Calculated properties

We ran PBEsol on charge-compensated Nd-doped tetragonal ZrO₂ (P42/nmc) with Nd on 6.25% of cation sites and vacancies on 1.56% of O sites (lattice-matched to the polar phase's (111) plane under -2% biaxial strain, own minimum-energy orientation, cation disorder from a single Zr₃₀Nd₂O₆₃ SQS) (remark: the same calculation in r2SCAN+rVV10 missed its lab check; the tetragonal cell is distorted, and is tetragonal only on average) and found that its mean static dielectric constant at fixed strain is 49.8, its clamped static out-of-plane κ for a fourfold axis about 55° to the film normal is 72.2, its lowest principal static dielectric constant at constant strain is 26.2, its intermediate principal static dielectric constant (strain-clamped) is 34.3 and its largest principal low-frequency dielectric constant, clamped (fixed strain) is 88.7.